Relaxed structures from a DFT study of the ligand transfer F* + AlCl(CH3)2 → CH3* + AlFCl(CH3), which hands CH3 to a top Zr atom (originally bonded to 5 F and 3 O; already with 1 CH3 in place of as many F) on fluorinated monoclinic ZrO2(-111), with 18.0 F per nm²

They can include metastable forms and reference structures, such as a clean host or a free molecule. Learned potentials proposed many of the starting structures, and made any amorphous part.

A slab (AlC3ClF47H9O48Zr36), relaxed in r2SCAN+rVV10 with the first 48 atoms held:
145
Lattice="11.9703 0 0 -4.9808 11.1149 0 0 0 27.5" pbc="T T F"
F 9.416 1.998 6.005
F 3.769 5.708 6.004
F -1.879 9.416 6
F 6.556 1.361 6.582
F 0.907 5.067 6.582
F 7.224 8.771 6.582
F 2.499 2.951 6.812
F 8.819 6.657 6.812
F 3.168 10.36 6.813
F -0.054 2.424 6.918
F 6.268 6.127 6.92
F 0.618 9.832 6.919
F 1.662 0.015 7.116
F 7.983 3.722 7.116
F 2.332 7.427 7.116
F 10.669 0.321 7.457
F 5.018 4.027 7.456
F -0.633 7.733 7.457
Zr 9.733 2.516 7.792
Zr 4.082 6.221 7.793
Zr -1.568 9.925 7.79
O 4.276 0.652 7.855
O -1.375 4.358 7.854
O 4.945 8.062 7.856
Zr 6.382 0.217 8.083
Zr 0.73 3.923 8.081
Zr 7.05 7.628 8.082
Zr 3.832 2.529 8.253
Zr -1.818 6.235 8.253
Zr 4.502 9.94 8.254
F 8.421 0.907 8.529
F 2.77 4.612 8.528
F -2.88 8.319 8.529
Zr 0.496 0.382 8.725
Zr 6.815 4.087 8.724
Zr 1.165 7.793 8.724
F 1.828 2.098 8.913
F 8.149 5.802 8.914
F 2.499 9.507 8.915
O 5.924 2.207 8.965
O 0.273 5.912 8.964
O 6.593 9.617 8.966
O -0.662 2.122 9.224
O 5.658 5.827 9.225
O 0.008 9.533 9.225
O 8.57 3.279 9.473
O 2.92 6.984 9.473
O -2.73 10.69 9.473
O 3.855 2.961 10.22
O -1.799 6.657 10.194
O 4.522 10.388 10.2
O 6.656 0.262 10.539
O 1.021 3.942 10.542
O 7.328 7.662 10.505
O 0.228 0.291 10.844
O 6.543 3.993 10.846
O 0.89 7.684 10.836
Zr -0.084 5.714 11.125
Zr 6.208 9.445 11.146
Zr 5.547 2.034 11.171
O 4.908 7.875 11.244
O 4.251 0.462 11.333
O -1.395 4.167 11.323
Zr 6.03 6.078 11.314
Zr 0.388 9.778 11.333
Zr -0.272 2.361 11.351
Zr 8.611 3.543 11.547
Zr 2.958 7.249 11.519
O -1.592 9.144 11.546
Zr -2.692 10.952 11.535
O 9.72 1.744 11.56
O 4.078 5.444 11.569
Zr -2.879 7.583 11.721
Zr 8.443 0.17 11.764
Zr 2.803 3.857 11.807
O 8.077 5.631 12.028
O 2.43 9.317 12.005
O 1.806 1.886 12.051
O 7.329 1.971 12.41
O 1.685 5.647 12.404
O -3.996 9.369 12.39
O -1.172 6.645 12.656
O 5.161 10.326 12.712
O 4.472 2.927 12.767
O -0.218 2.587 13.399
O 6.081 6.474 13.381
O 0.387 9.981 13.4
O 8.93 3.836 13.649
O 3.391 7.572 13.59
O 2.616 0.007 13.666
O -3.228 7.404 13.892
O 3.046 11.06 13.887
O 2.384 3.648 13.964
F 6.433 3.904 13.982
F 0.855 7.476 13.962
Zr 7.825 5.545 14.132
Zr 2.152 9.222 14.131
F 0.138 0.047 14.204
Zr 1.487 1.789 14.17
F 5.565 1.208 14.333
F -0.164 4.988 14.324
Zr -1.163 7.065 14.608
F 6.228 8.79 14.561
Zr 7.607 1.983 14.736
Zr 1.911 5.642 14.715
Zr -3.609 9.394 14.678
Zr 5.072 10.797 14.733
O 9.697 1.608 14.833
Zr 4.506 3.395 14.786
O 4.03 5.315 14.756
Zr 4.873 7.131 14.976
O -1.565 8.947 15.019
Zr -1.435 3.414 15.144
Zr -0.733 10.804 15.129
F 3.333 1.795 15.399
F -2.375 5.594 15.446
F 3.931 9.194 15.471
F 6.625 5.956 15.72
F 0.345 2.235 15.783
F 1.021 9.615 15.763
F 2.666 7.147 15.868
F 6.053 2.765 15.994
F 8.414 3.462 15.955
F -2.922 10.856 15.979
F 0.095 6.673 16.085
F 7.667 0.745 16.22
F 1.581 4.57 16.23
F 8.045 8.375 16.269
F 6.001 10.612 16.41
F 4.57 0.177 16.922
F 4.924 7.109 17.026
C -1.228 3.724 17.312
Cl 4.104 4.058 17.455
H -0.215 4.007 17.6
H 10.542 2.73 17.738
H -1.957 4.422 17.727
H 7.305 4.803 18.103
Al 5.024 5.915 18.448
H 7.503 6.501 18.541
C 6.917 5.599 18.744
H 2.719 6.696 19.206
C 3.693 6.575 19.689
H 7.122 5.308 19.778
H 3.977 7.549 20.098
H 3.553 5.899 20.536
